{"compound": "Ga2AlB2N5", "space_group": "Imm2", "system": "+5.4% [010]/[001] shear strain", "method": "mBJ", "onset of strong absorption (10 per μm) [eV]": 5.382, "reflectance at 589 nm [%]": 13.17, "refractive index at 589 nm": 2.139, "extinction coefficient at 589 nm": 0.000, "refractive index at 193 nm": 2.603, "extinction coefficient at 193 nm": 0.364}
{"compound": "CuNbO3", "space_group": "P2_1/c", "system": "(001) in-plane biaxial strain of +2%", "method": "HSE12s", "onset of strong absorption (10 per μm) [eV]": 2.512, "reflectance at 589 nm [%]": 25.46, "refractive index at 589 nm": 3.037, "extinction coefficient at 589 nm": 0.001, "refractive index at 193 nm": 2.704, "extinction coefficient at 193 nm": 1.097}